DFT (LDA) predicts that AlB2P2As in Cmc21 has a calculated widest gap near the Fermi level of 0.294 eV and a calculated gap between filled and empty levels of 0.294 eV.
GLLB-SC predicts that a sheet of PdGeS3 in Cmc21 (2 layers) has a calculated band gap of 1.5 eV.
PBEsol+D3(BJ) predicts that Se3S5 in P1 (remark: doubtful) has a hole mass (harmonic mean over directions) of 0.286 m_e.
DFT-PBEsol predicts that lead on the indium site (next to 2 In and 8 Sb) in In6AsSb5 in P4mm (1 out of 12) has a density of states within about 0.4 eV of the Fermi level of 0.443 states/eV per atom.
MACE-MPA-0 (machine-learned potential) predicts that the (11-20) surface of ZrCuGa in P-6m2 (8.3 Å film) (remark: doubtful: the cells may differ in a second way, such as a distortion that only some of them made, so their differences needn't come from the stated change) has a surface energy of 1.6 J/m2.
r2SCAN+SOC gives a LiLaGe2(001) slab in Pnma (film thickness 16.2 Å) a work function of 3.4 eV.
DFT (r2SCAN) gives Cd3Zn2S5 in Imm2 a volume of 23 Å³/atom.
DFT (LDA) gives a neutral sulfur-site vacancy (site 1 of 4) in Pb4SnS4Se in Cm (30-atom supercell, referenced to the pure elements) (remark: doubtful: it includes the strain energy of another functional's geometry) a formation energy of 2.5 eV.
DFT (r2SCAN) predicts that a LaPdCuGa(11-20) slab in R3m (film thickness 8.7 Å) has a mean distance to the nearest neighbour of 2.639 Å, a distance between the film's outermost nuclei of 6.381 Å and a shortest distance between two atoms of 2.499 Å.
DFT (r2SCAN) predicts that a RhPt2Sn4(10-11) slab in R-3m (film thickness 10.9 Å) has a mean distance to the nearest neighbour of 2.669 Å, a distance between the film's outermost nuclei of 9.315 Å and a shortest distance between two atoms of 2.632 Å.
DFT (r2SCAN) gives an Y2SnC(11-20) slab in P63/mmc (film thickness 9.0 Å) a mean distance to the nearest neighbour of 2.533 Å, a distance between the film's outermost nuclei of 7.114 Å and a shortest distance between two atoms of 2.316 Å.
r2SCAN+rVV10 gives the (010) surface of SrScCuTe3 in P21/m (10.5 Å film) an ionization energy of 4.7 eV.